Computed values

GGA-PBEsol predicts that CuAl2-type dichromium boride (+1% uniaxial strain parallel to [001]) has a DOS within ~0.2 eV of EF of 0.857 states/eV per atom, an elastic strain energy of 1.099 meV/atom and a uniaxial stress (+ tensile, − compressive) of 4.077 GPa.

SevenNet-l3i5 (machine-learned potential) gives TiRh7 in #225 ((110)-plane biaxial strain: +2%) an elastic strain energy of 14.14 meV/atom and a mean in-plane stress σ∥ (positive = tensile) of 7.679 GPa.

r²SCAN predicts that Ca6SnSiO2 in #123 (biaxially strained by +2.4% in the (110) plane, cell otherwise fixed) has a mean NN distance of 2.607 Å, a shortest Si–X distance (X in the first shell) of 3.354 Å and a largest Si–ligand distance in the first coordination shell of 3.462 Å.

HSE predicts that Y4SbTe3S in Cm (remark: doubtful: it includes the strain energy of another functional's geometry) has an E_form of -1.73 eV per atom.